Computed values

Crystal  Symmetry  Case  Method  Remark  Result
ZrPdGe  Pnma  mobile electrons  r²SCAN with spin–orbit coupling  The undoped crystal's own electrons and holes change the coefficient by 10 μV/K or more up to 10²⁰ per cm³ at 300 K, up to 10²¹ at 600 K and up to 10²¹ at 900 K, and the second set's often at heavier doping and lower temperature too. Those values hang on the overlap, and on giving electrons and holes the same relaxation time. HSE06 gives these bands no gap  Seebeck coefficient at 300 K (doping 1e+18 per cm³) -24 μV/K; Seebeck coefficient at 300 K (doping 1e+19 per cm³) -26 μV/K; Seebeck coefficient at 300 K (doping 1e+20 per cm³) -33 μV/K; Seebeck coefficient at 300 K (doping 1e+21 per cm³) -41 μV/K
NaInW2O8  P2/c  electrons  HSE06 with spin–orbit coupling  The electrons are so heavy that they may hop rather than move in bands, which the calculation assumes  Seebeck coefficient at 300 K (doping 1e+18 per cm³) -771 μV/K; Seebeck coefficient at 300 K (doping 1e+19 per cm³) -572 μV/K; Seebeck coefficient at 300 K (doping 1e+20 per cm³) -374 μV/K; Seebeck coefficient at 300 K (doping 1e+21 per cm³) -173 μV/K
orthorhombic barium disilicide  Pnma  hole carriers  r²SCAN with spin–orbit coupling  The undoped crystal's own electrons and holes change the coefficient by 10 μV/K or more up to 10¹⁸ per cm³ at 900 K, and the second set's often at heavier doping and lower temperature too. Those values hang on the gap, and on giving electrons and holes the same relaxation time. r2SCAN usually makes a gap too narrow. HSE06 gives these bands a gap of 1.28 eV  Seebeck coefficient at 300 K (doping 1e+18 per cm³) 491 μV/K; Seebeck coefficient at 300 K (doping 1e+19 per cm³) 297 μV/K; Seebeck coefficient at 300 K (doping 1e+20 per cm³) 130 μV/K; Seebeck coefficient at 300 K (doping 1e+21 per cm³) 54 μV/K
AgZnAlF6  P-31c  electrons  HSE06 with spin–orbit coupling  -  Seebeck coefficient at 300 K (doping 1e+18 per cm³) -413 μV/K; Seebeck coefficient at 300 K (doping 1e+19 per cm³) -220 μV/K; Seebeck coefficient at 300 K (doping 1e+20 per cm³) -71 μV/K